Q: What does r²SCAN+rVV10 give for Sr4TlSb3O (I4/mcm)?
A: The mean net atomic charge of Sr from Bader analysis is 1.42 e, the mean net atomic charge of Tl from Bader analysis is 0.02 e, the mean net atomic charge of Sb from Bader analysis is -1.40 e and the mean net atomic charge of O from Bader analysis is -1.52 e.

Q: What does r2SCAN meta-GGA give for Sn$_2$ZrSc$_3$C$_2$ (P3m1)?
A: The mean net atomic charge of Sc from Bader analysis is 1.63 e, the mean net atomic charge of Zr from Bader analysis is 1.67 e, the mean net atomic charge of Sn from Bader analysis is -1.05 e and the mean net atomic charge of C from Bader analysis is -2.23 e.

Q: What does r2SCAN meta-GGA give for Y4CuAl3 (P4/mmm)?
A: The mean net atomic charge of Y from Bader analysis is 1.39 e, the mean net atomic charge of Cu from Bader analysis is -1.44 e and the mean net atomic charge of Al from Bader analysis is -1.38 e.

Q: What does r²SCAN+rVV10 give for C$_{13}$H$_{18}$BrNO$_2$S (P-1)?
A: The mean net atomic charge of C from Bader analysis is 0.01 e, the mean net atomic charge of H from Bader analysis is 0.06 e, the mean net atomic charge of O from Bader analysis is -1.39 e, the mean net atomic charge of N from Bader analysis is -1.42 e, the mean net atomic charge of S from Bader analysis is 3.19 e and the mean net atomic charge of Br from Bader analysis is -0.21 e.

Q: What does r²SCAN+rVV10 give for C$_{18}$H$_{12}$N$_6$NiS$_4$ (P-1)?
A: The mean net atomic charge of Ni from Bader analysis is 0.54 e, the mean net atomic charge of C from Bader analysis is 0.31 e, the mean net atomic charge of N from Bader analysis is -1.31 e, the mean net atomic charge of H from Bader analysis is 0.20 e and the mean net atomic charge of S from Bader analysis is -0.13 e.

Task: estimate the r2SCAN meta-GGA result for BaC$_2$ (C2/c).
Answer: mean net atomic charge of Ba from Bader analysis 1.56 e and mean net atomic charge of C from Bader analysis -0.78 e

Task: estimate the r2SCAN meta-GGA result for BeKP (Pnma).
Answer: mean net atomic charge of K from Bader analysis 0.79 e, mean net atomic charge of Be from Bader analysis 1.60 e and mean net atomic charge of P from Bader analysis -2.39 e

Q: What does r²SCAN+U give for PuKF$_6$ (P-31c)?
A: The mean net atomic charge of K from Bader analysis is 0.93 e, the mean net atomic charge of Pu from Bader analysis is 2.98 e and the mean net atomic charge of F from Bader analysis is -0.65 e.

Q: What does r²SCAN+U give for V$_8$Ni$_2$O$_{15}$ (C2/c)?
A: The mean net atomic charge of Ni from Bader analysis is 1.32 e, the mean net atomic charge of V from Bader analysis is 2.02 e and the mean net atomic charge of O from Bader analysis is -1.25 e.

Task: estimate the r2SCAN meta-GGA result for Rh$_3$V$_2$Ge (Cmmm).
Answer: mean net atomic charge of V from Bader analysis 1.11 e, mean net atomic charge of Rh from Bader analysis -0.83 e and mean net atomic charge of Ge from Bader analysis 0.25 e

Q: What does r2SCAN meta-GGA give for SrGd2F8 (C2/m)?
A: The mean net atomic charge of Sr from Bader analysis is 1.77 e, the mean net atomic charge of Gd from Bader analysis is 2.35 e and the mean net atomic charge of F from Bader analysis is -0.81 e.

Task: estimate the r²SCAN+rVV10 result for PbRb$_2$Cl$_4$ (Pbam).
Answer: mean net atomic charge of Rb from Bader analysis 0.86 e, mean net atomic charge of Pb from Bader analysis 1.33 e and mean net atomic charge of Cl from Bader analysis -0.76 e

Q: What does r2SCAN meta-GGA give for Sc$_6$Ge$_5$ (Ibam)?
A: The mean net atomic charge of Sc from Bader analysis is 1.50 e and the mean net atomic charge of Ge from Bader analysis is -1.80 e.

Task: estimate the r2SCAN meta-GGA result for ReLi$_2$Na$_3$O$_6$ (C2/m).
Answer: mean net atomic charge of Na from Bader analysis 0.87 e, mean net atomic charge of Li from Bader analysis 0.91 e, mean net atomic charge of Re from Bader analysis 3.11 e and mean net atomic charge of O from Bader analysis -1.25 e

Task: estimate the r2SCAN meta-GGA result for Y$_2$P (Pnma).
Answer: mean net atomic charge of Y from Bader analysis 1.08 e and mean net atomic charge of P from Bader analysis -2.15 e

Q: What does r2SCAN meta-GGA give for ordered Sr$_{0.5}$Ca$_{0.5}$Zn (Amm2)?
A: The mean net atomic charge of Sr from Bader analysis is 1.25 e, the mean net atomic charge of Ca from Bader analysis is 1.29 e and the mean net atomic charge of Zn from Bader analysis is -1.27 e.

Q: What does r2SCAN meta-GGA give for AlRhNi$_8$La$_2$ (Cmmm)?
A: The mean net atomic charge of La from Bader analysis is 1.45 e, the mean net atomic charge of Ni from Bader analysis is -0.46 e, the mean net atomic charge of Rh from Bader analysis is -0.69 e and the mean net atomic charge of Al from Bader analysis is 1.50 e.

Task: estimate the r2SCAN meta-GGA result for Al$_2$CdSeS$_3$ (P1).
Answer: mean net atomic charge of Cd from Bader analysis 0.93 e, mean net atomic charge of Al from Bader analysis 2.32 e, mean net atomic charge of Se from Bader analysis -1.31 e and mean net atomic charge of S from Bader analysis -1.42 e

Task: estimate the r2SCAN meta-GGA result for Ni$_5$CaP$_2$ (Immm).
Answer: mean net atomic charge of Ca from Bader analysis 1.38 e, mean net atomic charge of Ni from Bader analysis -0.03 e and mean net atomic charge of P from Bader analysis -0.61 e

Task: estimate the r²SCAN+rVV10 result for YDyRb$_2$Te$_4$ (P2/m).
Answer: mean net atomic charge of Rb from Bader analysis 0.78 e, mean net atomic charge of Dy from Bader analysis 1.80 e, mean net atomic charge of Y from Bader analysis 1.89 e and mean net atomic charge of Te from Bader analysis -1.31 e

Q: What does r²SCAN+rVV10 give for InZnTlBr$_4$ (P2$_1$/m)?
A: The mean net atomic charge of Tl from Bader analysis is 0.71 e, the mean net atomic charge of Zn from Bader analysis is 0.99 e, the mean net atomic charge of In from Bader analysis is 0.77 e and the mean net atomic charge of Br from Bader analysis is -0.62 e.

Task: estimate the r2SCAN meta-GGA result for Ag$_2$Pd$_5$ (R-3m).
Answer: mean net atomic charge of Pd from Bader analysis -0.06 e and mean net atomic charge of Ag from Bader analysis 0.14 e

Task: estimate the r2SCAN meta-GGA result for AlZnCu$_4$Hf$_2$ (P-3m1).
Answer: mean net atomic charge of Hf from Bader analysis 1.61 e, mean net atomic charge of Cu from Bader analysis -1.10 e, mean net atomic charge of Zn from Bader analysis -0.06 e and mean net atomic charge of Al from Bader analysis 1.25 e

Task: estimate the r²SCAN+U result for AlFeSr$_2$O$_6$ (Fm-3m).
Answer: mean net atomic charge of Sr from Bader analysis 1.62 e, mean net atomic charge of Fe from Bader analysis 2.01 e, mean net atomic charge of Al from Bader analysis 2.59 e and mean net atomic charge of O from Bader analysis -1.31 e

Q: What does r2SCAN meta-GGA give for Rb$_2$H$_2$Cl$_3$F (Fmm2)?
A: The mean net atomic charge of Rb from Bader analysis is 0.88 e, the mean net atomic charge of H from Bader analysis is 0.56 e, the mean net atomic charge of Cl from Bader analysis is -0.69 e and the mean net atomic charge of F from Bader analysis is -0.80 e.

Q: What does r2SCAN meta-GGA give for Ni$_2$Mg$_3$Tb$_2$ (Cmmm)?
A: The mean net atomic charge of Tb from Bader analysis is 1.28 e, the mean net atomic charge of Mg from Bader analysis is 0.17 e and the mean net atomic charge of Ni from Bader analysis is -1.54 e.

Task: estimate the r²SCAN+rVV10 result for ZnTl$_2$RbBr$_5$ (I4/mcm).
Answer: mean net atomic charge of Rb from Bader analysis 0.86 e, mean net atomic charge of Tl from Bader analysis 0.69 e, mean net atomic charge of Zn from Bader analysis 1.01 e and mean net atomic charge of Br from Bader analysis -0.65 e

Task: estimate the r2SCAN meta-GGA result for BiCaKF$_6$ (P-6).
Answer: mean net atomic charge of K from Bader analysis 0.89 e, mean net atomic charge of Ca from Bader analysis 1.71 e, mean net atomic charge of Bi from Bader analysis 2.26 e and mean net atomic charge of F from Bader analysis -0.81 e

Task: estimate the r2SCAN meta-GGA result for Fr2SiO2(OH)2 (P-1).
Answer: mean net atomic charge of Fr from Bader analysis 0.88 e, mean net atomic charge of H from Bader analysis 0.63 e, mean net atomic charge of Si from Bader analysis 3.29 e and mean net atomic charge of O from Bader analysis -1.58 e

Task: estimate the r2SCAN meta-GGA result for Zr$_3$YN$_4$ (Cmmm).
Answer: mean net atomic charge of Y from Bader analysis 1.81 e, mean net atomic charge of Zr from Bader analysis 2.02 e and mean net atomic charge of N from Bader analysis -1.97 e

Q: What does r2SCAN meta-GGA give for BiCsF$_4$ (Cmcm)?
A: The mean net atomic charge of Cs from Bader analysis is 0.94 e, the mean net atomic charge of Bi from Bader analysis is 2.25 e and the mean net atomic charge of F from Bader analysis is -0.80 e.

Task: estimate the r²SCAN+U result for Mn$_5$NbP$_6$O$_{24}$ (P1).
Answer: mean net atomic charge of Mn from Bader analysis 1.84 e, mean net atomic charge of Nb from Bader analysis 2.99 e, mean net atomic charge of P from Bader analysis 3.90 e and mean net atomic charge of O from Bader analysis -1.48 e